Calculated properties

We ran r²SCAN+rVV10 on bis(ethylcyclopentadienyl)ruthenium adsorbed on a full inhibitor layer of acetic acid (bound by AcOH + OH* → C2H3O2* + H2O; 4.1 per nm²) on amorphous TiO2 with 4.1 OH per nm² (1.46 nm² cell) (remark: not checked against measurements; one patch of a glass that a learned potential made) and found that its adsorption energy for molecular (undissociated) adsorption, negative if favorable is -0.98 eV.

When gaseous CrO2(NH2)2 is calculated with PBE0-D3(BJ), the Cr-O bond distance, center to ligand is 1.550 Å, the Cr-N bond distance, center to ligand is 1.799 Å, the IAO atomic charge at the Cr centre is 1.44 e and the QTAIM charge on the central Cr is 2.11 e.

When bis(cyclopentadienyl)dihydridomolybdenum adsorbed on a full inhibitor layer of (dimethylamino)trimethylsilane (bound by SiMe3(NMe2) + H* → SiC3H9* + C2H7N; 2.8 per nm²) on amorphous SiO2 with 4.1×10¹⁴ OH/cm² (1.45 nm² cell, gas at 10 Pa) is calculated with transition-state theory on HSE06-D3(BJ)//r²SCAN+rVV10 (remark: not checked against measurements; one patch of a glass that a learned potential made; the slab has a lower form; with estimated vibrations), the log10 θ_eq of the intact molecule at 250 °C, neglecting reactions is -7.8.

We ran RPBE on rescaled r²SCAN geometries on an isolated [111] nanowire with a diameter of 0.42 nm, made of AlMo3 (space group Pm-3n) (8 atoms per repeat, as Al2Mo6, 300 K, current along the wire) (remark: not checked against measurements; partly reconstructed from the ideal cut; functionals differ widely on its moments; its moments gain little, and may vanish with more k-points) and found that its ballistic Landauer conductance is 0.786 G₀, its Sharvin conductance per unit cross section G_Sh/A is 0.424 ×10¹⁵ S/m², its ballistic conductance per area normalized to the bulk value is 0.844, its (σ/τ)/(σ/τ)_bulk at equal constant τ is 0.558 and its max(G_up, G_down)/G_total in the ballistic limit is 98 %.

We ran HSE06 hybrid DFT on interstitial H near the Si3N4/Si(001) interface (4.3 Å into the amorphous Si3N4 from interface 2, bonded to 1 N at charge +1, bonded to 1 Si at charge -1) (remark: one site in one model; one charge is only metastable; this method missed its lab check) and found that its (0/-1) charge transition level above the a-Si3N4 VBM is 0.84 eV and its E_c − E(0/-1), amorphous Si3N4 is 3.61 eV.

When BaRu3Sn6 (space group Cmcm) (r2SCAN structure, axes c < a < b) is calculated with HSE06 hybrid DFT, the specific Sharvin conductance, (001) plane is 0.296 ×10¹⁵ S/m², the specific Sharvin conductance, (100) plane is 0.180 ×10¹⁵ S/m², the specific Sharvin conductance, (010) plane is 0.0550 ×10¹⁵ S/m², the specific Sharvin conductance, (110) plane is 0.174 ×10¹⁵ S/m², the specific Sharvin conductance, (101) plane is 0.280 ×10¹⁵ S/m² and the specific Sharvin conductance, (011) plane is 0.292 ×10¹⁵ S/m².

We ran r²SCAN+rVV10 on an O vacancy near the interface of amorphous Al2O3 on ZnO(11-20) (0.5 Å into the ZnO from interface 1, total charge 0, reaction: the O vacancy + H2 → 2 H on its cations) (remark: one path at one site in one model; the H2 is bound to the site; not checked against measurements) and found that its ΔE‡ (forward) is 0.71 eV, its barrier height for the reverse reaction is 1.39 eV and its reaction energy ΔE_r (E_FS − E_IS) is -0.68 eV.

We ran LAK ΔSCF on r²SCAN geometries on a Ga atom (neighbours O at 1.82, 1.82, 1.84 and 1.85 Å; nearest metal In at 2.79 Å) in amorphous InGaZnO4 of low density (4.75 g/cm³) (defect-free, quenched sample 2) (remark: not checked against measurements; a learned potential made the glass) and found that its core-electron binding energy shift ΔCEBE of Ga 2p from the Ga mean in the defect-free film is -0.53 eV.

We ran RPBE//rev-vdW-DF2 on the reaction MoO(CH3)Cl* → Mo(CH3)Cl* + O* on Mo(110) (remark: this method puts whole depositions too far uphill) and found that its reaction energy for separately adsorbed reactants and products is -0.94 eV.

When the reaction AlMe3 → AlMe2* + Me* (AlMe3 = trimethylaluminium) at a full inhibitor layer of aniline (bound by aniline + OH* → C6H6N* + H2O; 4.5 per nm²), less one molecule per cell, on amorphous Al2O3 with 7.2×10¹⁴ OH/cm² (1.11 nm² cell) is calculated with r²SCAN+rVV10 (remark: not checked against measurements; one patch of a glass that a learned potential made; the slab has a lower form), the apparent activation energy relative to the separated reactants is -0.53 eV, the reaction barrier from the adsorbed state is 0.48 eV, the E_TS(inhibited) − E_TS(uninhibited), each at its best site is 0.76 eV and the reaction energy with the products still adsorbed, referenced to the separated reactants is -1.19 eV.

When an ordered substitutional alloy with Sn occupying 1/32 of the Si sites in elemental silicon (space group Fd-3m) (neutral Si31Sn cell of symmetry I-43m, in shear on (111) along [11-2], other stresses relaxed) is calculated with DFT (PBEsol), the true (Cauchy) shear stress when sheared by 1.4% is 0.71 GPa, the true (Cauchy) shear stress when sheared by 3.5% is 1.71 GPa, the true (Cauchy) shear stress when sheared by 7% is 3.15 GPa, the true (Cauchy) shear stress when sheared by 10.5% is 4.27 GPa, the true (Cauchy) shear stress when sheared by 14% is 5.11 GPa and the true (Cauchy) shear stress when sheared by 17.5% is 5.62 GPa.

When Ga on Si's site in 4H-SiC (space group P63mc) (4H polytype, charge 0, spin 1/2, on the hexagonal site of Si, about C1 symmetry, nucleus: Ga with 4 C at 1.98 to 2.06 Å, part of the defect, 2.06 Å from the atom with the most spin) is calculated with HSE06 hybrid DFT, the ⁶⁹Ga quadrupolar coupling constant C_Q is 29.9 MHz, the asymmetry parameter η is 0.33, the spin-up minus spin-down electron count in the atom's Voronoi cell is 0.029 electrons, the s contribution to the site's PAW-sphere spin magnetisation is -0.006 electrons, the p-projected spin magnetization within the atom's PAW sphere is 0.031 electrons and the d-projected spin magnetization within the atom's PAW sphere is 0.014 electrons.

When heavily doped SiGe (F-43m) with 3.12% substitution of Ge by Al ([Al] = 7.3×10²⁰ cm⁻³) (ordered alloy, periodic array of neutral dopants, at the undoped r2SCAN lattice, no spin-orbit coupling) is calculated with LAK on r²SCAN geometries (remark: not checked against measurements), the energy difference between the valence band edge and the Fermi level (E_v − E_F) is 0.276 eV and the E_C − E_F is 1.337 eV.

When gaseous ZrCl(NMe2) (name: chloro(dimethylamido)zirconium) is calculated with ωB97M-V without VV10//ωB97X-D3(BJ) (remark: not checked against measurements; a ground state's spin is unsure), the average static electronic dipole polarizability is 18.5 Å3.

We ran HSE06 on r²SCAN+rVV10 geometries on monoclinic (P21/c) Hf0.5Zr0.5O2 with Si on 6.25% of the cation sites (clamped to the polar phase's (001) plane at -2% biaxial strain, in its own lowest orientation, one quasi-random Hf15Zr15Si2O64 cell) (remark: not checked against measurements; the monoclinic phase is strongly distorted) and found that its energy relative to the polar orthorhombic Pca2_1 film is -61.6 meV per formula unit.

We ran harmonic transition-state theory on RPBE//rev-vdW-DF2 on the HCO* → CO* + H* step on the Ni-terminated δ-Ni2Si(100) slab (axes b < a < c) and found that its log₁₀ of the forward rate constant k_f (s⁻¹) at 200 °C is 7.6, its log₁₀ of the forward rate constant k_f (s⁻¹) at 300 °C is 8.7, its log₁₀ of the forward rate constant k_f (s⁻¹) at 400 °C is 9.5 and its common logarithm of the rate constant of the back reaction in s⁻¹ per site, at 300 °C and unit coverages is -1.8.

When an O atom (neighbours Zn at 1.94 Å (which has 4 O), Zn at 1.99 Å (4 O), Zn at 2.02 Å (4 O), Zn at 2.06 Å (5 O); 2.35 Å from the defect) at interstitial H (charge 0; as H on metal; nearest metals Zn at 1.7 Å, Zn at 1.8 Å, Zn at 1.9 Å, Zn at 2.8 Å and Zn at 3.5 Å) in gallium zinc oxide (amorphous, 1 Ga per 2 Zn) is calculated with LAK on r²SCAN geometries (remark: a learned potential made the glass; the structure isn't a minimum in HSE06; this form is never the stable one in HSE06), the one-third of the trace of the ¹⁷O hyperfine tensor is -53.3 MHz, the principal ¹⁷O HFCC (smallest in magnitude) is -29.8 MHz, the ¹⁷O hyperfine coupling A_yy (intermediate-magnitude principal value) is -30.3 MHz and the largest-magnitude ¹⁷O A-tensor principal component is -99.8 MHz.

When *AlI3 + *RhCl3 → *AlClI3 + *RhCl2 on the mixed Al/Rh-terminated RhAl(110) surface is calculated with rev-vdW-DF2 (remark: this method missed its lab check; close to its periodic image, so may depend on the cell's size; further bonds break past the saddle), the ΔE‡ from the separately adsorbed reactants is 0.15 eV.

When O migration by the interstitial mechanism in TaC (space group Fm-3m) is calculated with r²SCAN+rVV10 + harmonic transition-state theory on rescaled r²SCAN geometries and vibrations (remark: not checked against measurements; most of the impurity would be trapped at vacancies, so a measured diffusivity would be lower), the log10 of the diffusion coefficient in m²/s at 100 °C is -19.2, the log10 of the diffusion coefficient in m²/s at 400 °C is -13.6, the log10 of the diffusion coefficient in m²/s at 800 °C is -11.0, the diffusion E_a (local Arrhenius slope, 400 °C) is 0.93 eV and the log₁₀ of the diffusivity prefactor in m²/s at 400 °C is -6.7.

When a Cl atom (bonded to Ta, and to Ru of the surface; one of 2 alike) of intact adsorbed TaCl5 on (2×2)-O_hcp/Ru(0001) at θ_O = 0.25 (coverage 0.99 per nm²) is calculated with RPBE ΔSCF on r²SCAN+rVV10 geometries (remark: its lab check passed, but had no case like this), the Cl 2p3/2 BE (vs. E_F, one-point calibration to experiment) is 198.82 eV.

When the gas-phase DEA pathway from SiF2(NCO) to the fragment anion NCO⁻ and its neutral counterpart SiF2 is calculated with CCSD(T)//ωB97X-D3(BJ) (remark: not checked against measurements), the thermodynamic energy threshold E_thr at 0 K is -0.62 eV.

We ran DFT (PBEsol) on wurtzite AlN with Mg on 16.7% of the cation sites and Hf on 16.7% of the cation sites ((0001) film at +3% biaxial strain, one quasi-random Al32Mg8Hf8N48 cell) (remark: the same calculation in r2SCAN+rVV10 missed its lab check) and found that its ε∞ (E ⊥ c) is 5.27 and its high-frequency relative permittivity ε_∞ along c is 5.66.

We ran optB88-vdW//r²SCAN+rVV10 on the reaction [C4H7O]* + Ru(dmbd)(CO)3 → [C4H7O]Ru(dmbd)(CO)2* + CO (Ru(dmbd)(CO)3 = tricarbonyl(2,3-dimethylbutadiene)ruthenium) at a full inhibitor layer of butanal (bound by butanal → C4H7O* + ½ H2; 5.6 per nm²) on TiN(100) (clean surface) (1.78 nm² cell) (remark: not checked against measurements; a spectator ligand has slipped on or left its metal) and found that its apparent activation energy relative to the separated reactants is 2.22 eV, its reaction barrier from the adsorbed state is 3.09 eV, its reaction energy with the products still adsorbed, referenced to the separated reactants is 2.21 eV and its E(separated products) − E(separated reactants) is 2.24 eV.

When acetone adsorbed on bare Ge(100), with buckled dimers (p(2×2)) (coverage 0.78 per nm², intact) is calculated with r²SCAN+rVV10, the net Bader charge of the adsorbate is -0.78 e and the vacuum-level change caused by the adsorbate is -0.12 eV.

We ran HSE06 hybrid DFT on near-interfacial V_O defect containing 2 added F atoms, a-SiO2 on a-InGaZnO4 (3.3 Å into the amorphous InGaZnO4 from interface 1) (remark: one site in one model; includes a wider rearrangement of the stack; a lower structure may be missing; not checked against measurements) and found that its binding energy relative to 2 separated F interstitials 5.1 Å deep in amorphous InGaZnO4 (positive for binding), with the Fermi level at the a-InGaZnO4 VBM is -4.12 eV, its binding energy relative to 2 separated F interstitials 5.1 Å deep in amorphous InGaZnO4 (positive for binding), with the Fermi level at the a-InGaZnO4 midgap is 1.13 eV and its E_B (bound if positive) relative to 2 separate interstitial F atoms at 5.1 Å in a-InGaZnO4, for E_F = E_CBM(a-InGaZnO4) is 1.94 eV.

When one HF molecule on free-standing graphene with a divacancy is calculated with HSE06-D3(BJ) on r²SCAN+rVV10 geometries (remark: r2SCAN+rVV10 missed its lab check on the few such cases measured; the molecule can also react with the sheet), the physisorption energy E_phys (negative if exothermic) is -0.155 eV.

When the reaction Si-O + H2 → Si-H + H-O of one molecule with one Si-O bond in porous organosilicate glass (SiCOH) with two methyl groups to three Si (modelled as Si27C18O45H54) (at one 1.62 Å bond picked as typical, with the attacked Si bonded to 3 O and 1 C, and the leaving O to 2 Si at an angle of 139° to the bond) is calculated with r²SCAN+rVV10 (remark: the glass is a bond-switching model), the zero-point shift in the energy of the molecular precursor state at the bond (free gas and empty glass as reference) is 0.03 eV, the zero-point energy correction to the transition-state energy relative to the free gas and the empty glass is 0.13 eV and the ZPE(products) − ZPE(free reactant molecule) − ZPE(empty glass) is 0.24 eV.

When a C atom (bonded to 3 C, and to Cu of the surface) of intact adsorbed benzaldehyde on clean (111) surface of copper (coverage 1.14 per nm²) is calculated with PBEsol ΔSCF on r²SCAN+rVV10 geometries (remark: its lab check passed, but had no case like this), the C 1s BE (vs. E_F, one-point calibration to experiment) is 284.65 eV.

We ran harmonic transition-state theory on r²SCAN+rVV10//rev-vdW-DF2 on the CHCCHCHC* fragmentation step giving CCHCHC* + CH* on an Ir(111) slab (remark: the same calculation in rev-vdW-DF2 missed its lab check on barriers; no saddle, as the path falls straight to the products) and found that its log₁₀ of the forward rate constant k_f (s⁻¹) at 200 °C is 3.2, its log₁₀ of the forward rate constant k_f (s⁻¹) at 300 °C is 4.9, its log₁₀ of the forward rate constant k_f (s⁻¹) at 400 °C is 6.1 and its common logarithm of the rate constant of the back reaction in s⁻¹ per site, at 300 °C and unit coverages is -1.0.

When the aqueous oxidation of the Si-H bond of SiH(SiH3)2-H (a cluster model of silicon) by H2O2 with HF (3 further explicit waters, etchant at 1 mol/L, its parts already together, one-step oxidation) is calculated with B3LYP-D4/C-PCM (remark: this method missed its lab check; B3LYP-D4 and ωB97M-V disagree, so the saddle may be misplaced), the increase in Gibbs energy at 25 °C across the pair of points setting the barrier in ωB97M-V is 125.6 kJ mol⁻¹.

When F_O at the 180° domain wall on (010) in polar orthorhombic Hf0.5Zr0.5O2 (space group Pca2_1) (with the tetragonal pattern reversed and the polar layers in register, which is locally Pbca, cations ordered in planes that alternate along c, charge +1, defect at (0.25, 0.25, 0.25) of the non-polar parent's cell, 4-fold O site, one defect per 53 Å² of wall) is calculated with r²SCAN+rVV10 (remark: not checked against measurements; uncorrected for its images' field, which can attract the wall), the domain-wall binding energy of the defect (positive = bound) is 0.000 eV and the magnitude of the defect energy difference between the two domains is 0.013 eV.

When anatase TiO2 with 2 Al for Ti and 2 Ta for Ti in 8 formula units (lowest arrangement found, stress-free, space group C222, the ideal anatase cell's axes a ≤ b) is calculated with r²SCAN+rVV10 (remark: this method missed its lab check), the soft TO mode frequency for E ∥ a is 226 cm⁻¹, the b-axis soft-mode frequency is 226 cm⁻¹, the polar soft-mode frequency ω_SM along c is 371 cm⁻¹, the soft-mode share of the a-axis lattice permittivity is 0.27, the relative contribution of the soft mode to the lattice dielectric constant along b is 0.27 and the fraction of the c-axis ionic permittivity due to the soft mode is 0.77.